Calculated properties

At the DFT (LDA) level, CaMgNH (C2, No. 5) (remark: doubtful: it includes the strain energy of another functional's geometry) shows an energy relative to the ordered I-4m2 structure of -77.15 meV/atom.